Ca3PbSe4 (No. 166); r2SCAN; compression modulus: 52 GPa
Ga5As3Se3 (No. 8); r2SCAN; compression modulus: 52 GPa
Cu2Ni3Se8 (C2/m); PBEsol; compression modulus: 80 GPa
Be2PbGeSb4 (No. 82); r2SCAN; compression modulus: 52 GPa
Na3SbO4 (P2/c); r2SCAN; compression modulus: 78 GPa
CrTiTaO6 (P-421m); r2SCAN+U; compression modulus: 235 GPa
Ba5Mg4Zn4 (No. 87); r2SCAN; compression modulus: 23 GPa
Be2TeS (No. 122); r2SCAN; compression modulus: 75 GPa
TiTa3 (Immm); r2SCAN; compression modulus: 165 GPa
NbFe3Ni12 (Im-3m); r2SCAN; compression modulus: 215 GPa
L12 YPt3 (Pm-3m); PBEsol; compression modulus: 196 GPa
RhPb2 (No. 140); r2SCAN; compression modulus: 92 GPa
ZnIn2SiN4 (No. 121); r2SCAN; compression modulus: 169 GPa
Sc2InSn3 (I41/amd); r2SCAN; compression modulus: 70 GPa
Nd4ZnTe3 (No. 221); r2SCAN+rVV10; compression modulus: 62 GPa
Ca2Bi10O17 (P1); r2SCAN+rVV10; compression modulus: 41 GPa
YPtGa (No. 62); r2SCAN; compression modulus: 122 GPa
Co3Si (No. 194); LDA; compression modulus: 294 GPa
CsPrMnTe3 (Cmcm); r2SCAN+rVV10; compression modulus: 20 GPa
Ti3Tc2Sn (P4/mmm); r2SCAN; compression modulus: 172 GPa
Tb2Fe3Si5 (No. 128); r2SCAN; compression modulus: 140 GPa
Sc3NiSn2 (Pnma); r2SCAN+rVV10; compression modulus: 84 GPa
Sc5S7 (No. 12); r2SCAN; compression modulus: 90 GPa
Mn4FeAl5 (No. 12); r2SCAN; compression modulus: 104 GPa
BaPo (barium polonide) (No. 225); r2SCAN+rVV10; compression modulus: 29 GPa
Mg5CdO6 (No. 12); r2SCAN; compression modulus: 161 GPa
Sc5AsSe5 (C2/m); r2SCAN; compression modulus: 75 GPa
HgP2 (No. 194); r2SCAN+rVV10; compression modulus: 33 GPa
Bi10Te3 (R-3m); r2SCAN+rVV10; compression modulus: 34 GPa
SrPtSi (No. 187); r2SCAN; compression modulus: 84 GPa
α-MnSe (Fm-3m); r2SCAN; compression modulus: 72 GPa
Fe5B6 (No. 65); r2SCAN; compression modulus: 237 GPa